Calculated properties

HfTe3O8 (Ia-3, #206)
functional: r2SCAN
theoretical density: 6.25 g/cc

Nb2Au2Al (Cmmm, #65)
functional: r2SCAN
theoretical density: 11.8 g/cc

Sr4HfTi3O12 (Cmmm, #65)
functional: r2SCAN
theoretical density: 5.76 g/cc

Sr2ScWO6 (P21/c, #14)
functional: r2SCAN+U
theoretical density: 6.40 g/cc

KSc(SO4)2 (P-3m1, #164)
functional: r2SCAN
theoretical density: 2.55 g/cc
experimental value: KSc(SO4)2 (monoclinic, KFe(SO4)2 type, C2/m): density = 2.49 g/cm³ (directly measured density)

Ca2Pt4ZnGe3 (P-4m2, #115)
functional: r2SCAN
remark: elastically unstable
theoretical density: 10.2 g/cc

C22H24O4S2 (P-1, #2)
functional: r2SCAN+rVV10
theoretical density: 1.39 g/cc

AgSbSe2 (C2/c, #15)
functional: r2SCAN+rVV10
theoretical density: 6.52 g/cc
experimental value: AgSbSe2 (halite, Fm-3m): density = 6.6 g/cm³